Calculations on a single Bi adatom at a close-packed step of fcc Co(100) with r2SCAN+rVV10 (remark: this method missed its lab check on barriers) yield a hopping barrier on the upper terrace of 0.519 eV, a hopping barrier along the step's foot of 0.212 eV, a barrier for descending the step by a hop, from its upper edge of 0.692 eV, a Ehrlich-Schwoebel barrier by a hop (descent saddle less terrace saddle) of 0.217 eV, a barrier for descending the step by exchange, from its upper edge of 0.793 eV and a Ehrlich-Schwoebel barrier by exchange (descent saddle less terrace saddle) of 0.318 eV.